Computed values

formula  symmetry  case  theory  result
In2SnSe  Amm2  -  r²SCAN  V/N 33.8 Å^3/atom
BeHg₃S₂Te₂  R3m  -  r²SCAN  c44 10.04 GPa; VRH Poisson's ratio 0.370; longitudinal wave speed cL in a polycrystal 3.154 km s⁻¹; aggregate shear-wave velocity VS 1.433 km s⁻¹; θD from the mean sound velocity 159.7 K
Fe₂IrCo₂NiGa₂  P4̄m2  -  vdW-DF-cx  magnetic moment 1.05 μB/atom
Fe₄GaAl₅  P4/mmm  (110)-layered antiferromagnetic order  r²SCAN  DOS within ~0.4 eV of EF 0.515 states/eV per atom; highest spin moment of any atom 2.190 Bohr magnetons; energy relative to the ferromagnetically initialized state -38.80 meV per Fe atom
In₂Ga₃Al₃As₈  P3m1  -  HSE06  mass density 4.819 g/cm3; average nearest-neighbor distance 2.477 angstrom; lattice parameter a 4.072 angstrom; lattice constant c 26.86 angstrom; average As-site bond length (4 nearest neighbors) 2.503 angstrom
PtAg  R-3m  at 5 GPa  OFR2  calculated VBM–CBM gap 0.00 eV
Ge₂SeTe  -  two-dimensional crystal, biaxially strained in plane by -1.5%  GW (G0W0 from r²SCAN)  calculated VBM–CBM gap 0.70 eV
SrPd₂In  Pmma  -2% biaxial strain parallel to (001)  PBEsol  DOS within ~0.2 eV of EF 0.432 states/eV per atom; strain energy per atom 8.329 meV/atom; mean in-plane normal stress in the tension-positive convention -3.047 GPa